DFT results

1. O(2×1)/Mo(110) with threefold-hollow adsorption at θ_O = 0.5, surface Mo atom (bonded to O and 10 Mo, and to Cl of the adsorbate; 1.1 Å below the adsorbate-free surface's top heavy atom) beside intact adsorbed MoOCl4, coverage 0.89 per nm²: r2SCAN on r2SCAN+rVV10 geometries (remark: partly dissociated, with a bond stretched by over 18%; at best metastable, as a reacted form is lower) Bader effective charge of molybdenum in the ground state 0.53 e, Bader charge of Mo with the core hole (hole charge included) 0.09 e